Simulation summary

Crystal, Symmetry, Theory, Result
SrLi6Zn4, P-6m2, r2SCAN+rVV10+SOC, density of states within about 0.4 eV of the Fermi energy 0.448 states/eV per atom
V4N, Pm-3m, DFT-LDA, density of states within about 0.2 eV of the Fermi energy 1.264 states/eV per atom